Simulation summary

Zr3InC2Sb (R3m) was studied in r²SCAN, where its E_form equals -0.77 eV atom⁻¹.
Within r²SCAN, Zr4O11H6 (C2) is found to have an E_form of -2.55 eV atom⁻¹.
Within r²SCAN, Y3Ni2CuSi5Se (Pmmn) is found to have an E_form of -0.93 eV atom⁻¹.
Pb3TaF11 (Cmcm) was studied in r2SCAN+rVV10, where its E_form equals -3.00 eV atom⁻¹.
BaRuO3 (Pmn21) was studied in r2SCANh, where its E_form equals -2.03 eV atom⁻¹.
Within r²SCAN, Sc3Au3Sb4 (I-43d) is found to have an E_form of -0.68 eV atom⁻¹.
Mn3CoSi6 (P-4c2) was studied in r²SCAN, where its E_form equals -0.16 eV atom⁻¹.
Within HSE06, SnO(SO4) (P4122) is found to have an E_form of -1.38 eV atom⁻¹.
Within GGA-PBEsol, Co3CuGe4 (Pm) is found to have an E_form of -0.23 eV atom⁻¹.
KCu3Zr2O6 (P63/mcm) was studied in r²SCAN, where its E_form equals -2.23 eV atom⁻¹.
Within r²SCAN, Sc2GaTe (P21/m) is found to have an E_form of -1.01 eV atom⁻¹.
AgTa3V2O13 (C2) was studied in r2SCAN+rVV10, where its E_form equals -2.65 eV atom⁻¹.
La2WO6 (P212121) was studied in HSE06, where its E_form equals -3.10 eV atom⁻¹. When La2WO6 (phase not stated) is measured, the formation enthalpy is -2807 kJ/mol.
NaGaAlF7 (Cmcm) (no spin) was studied in r2SCAN+rVV10, where its E_form equals -3.23 eV atom⁻¹.
LaNiO3 (R-3c) was studied in r²SCAN, where its E_form equals -2.49 eV atom⁻¹.
luzonite-type InGa3P4 (P-43m) was studied in HSE06, where its E_form equals -0.45 eV atom⁻¹.
Within r²SCAN, CdSnSe2 (Pnma) is found to have an E_form of -0.57 eV atom⁻¹.
Within r²SCAN, LiTa3S6 (P6322) is found to have an E_form of -1.34 eV atom⁻¹.
Within r²SCAN, W3IrC2 (P-6m2) is found to have an E_form of -0.17 eV atom⁻¹.
Within r²SCAN, MnFeIr2 (Cmcm) is found to have an E_form of -0.27 eV atom⁻¹.
Within r²SCAN, Ca10V6O25 (P-6) is found to have an E_form of -3.09 eV atom⁻¹.
Within HSE06, MgTa2O6 (Fddd) is found to have an E_form of -2.99 eV atom⁻¹.
K5Li5Tl2Ba5Zn6GeF36 (Cm) was studied in r²SCAN, where its E_form equals -3.12 eV atom⁻¹.
Within HSEsol, Sr8CuIn14SbSe16S16 (Pm) is found to have an E_form of -1.12 eV atom⁻¹.